crystal & symmetry & functional & C44 [GPa] & Voigt-Reuss-Hill Poisson ratio ν_VRH & longitudinal sound velocity vl (polycrystalline) [km/s] & isotropic aggregate VS [km/s] & Debye temperature ΘD from the average sound velocity [K] \\
\hline
CuCo & R-3m & MACE-MPA-0 (machine-learned potential) & 61.85 & 0.308 & 5.592 & 2.944 & 434.9 \\
Fe13Mn3 & P4/mmm & PET-OMat-S (machine-learned potential) & 109.2 & 0.268 & 5.633 & 3.172 & 468.8 \\
NbYBa2O6 & P4/mmm & MACE-MPA-0+D3(BJ) (machine-learned potential) & 63.75 & 0.261 & 6.250 & 3.554 & 472.3 \\
Pd4ZnPb & P-6m2 & PET-OMat-S (machine-learned potential) & 11.81 & 0.420 & 3.657 & 1.359 & 179.3 \\